DFT results

HSE06 on r2SCAN+rVV10 geometries predicts that a free-standing (011) film of 8 cation layers cut from monoclinic (P21/c) Hf0.5Zr0.5O2 (Hf and Zr in alternate planes, with 1 × (O replaced by NH) on each face per 38 Å² cell) (remark: not checked against measurements; sensitive to the arrangement of H; the k-mesh can miss a band edge) has an electron affinity χ referenced to the bulk CBM on the side with the higher vacuum level of 1.68 eV and an electron affinity measured from the bulk EC to the lower of the two surface vacuum levels of 1.63 eV.